Computed values

Formula; Symmetry; System; Theory; Remark; Result
Gd2O2(CO3); Pbcn; -; DFT-r2SCAN; -; formation energy per atom -2.96 eV/atom
BSe; #160; -; the study of doping limits (r2SCAN+rVV10, against HSE06's band edges); -; n-type dopability limit below the conduction-band minimum (CBM) 0.04 eV
Ba2CoSbO6; #38; -; r2SCAN+U; the crystal is unstable; O2 release energy 1.34 eV per molecule
Na15Mg4Al7Sn4O30; C2; (11-1) surface, another cut; DFT-r2SCAN; may be polar; surface energy 1.01 J m-2
CuWN2; #194; -; DFT-r2SCAN; -; formation energy per atom -0.20 eV/atom
SrIr4In2Ge4; #121; -; DFT-r2SCAN; -; "crystal density 10.81 g/cm3; atomisation energy per atom 5.15 eV/atom"
Li4MgO3; #15; -; HSEsol; -; net magnetization 0.00 μB/atom
HfTiMn2FeSi; #36; -; DFT-r2SCAN; -; "crystal density 8.23 g/cm3; energy above the lowest-energy combination of other phases 42 meV/atom; atomisation energy per atom 4.89 eV/atom; DOS(E_F) 0.86 per eV per atom"
ScRh5Al7; Imm2; (031) surface; DFT-PBEsol; -; surface energy 1.83 J m-2
Cd4BeS5; #82; -; r2SCAN+rVV10; -; "crystal density 4.60 g/cm3; energy above the lowest-energy combination of other phases 21 meV/atom; atomisation energy per atom 3.31 eV/atom"
Cs2Sc3MgIr8Al2Ge2; #139; -; r2SCAN+rVV10; -; net magnetization 0.00 μB/atom
Sr2Al8C7; #166; -; DFT-HSE06; -; "calculated E_g (direct) 2.01 eV; calculated SOC-corrected band gap 1.21 eV"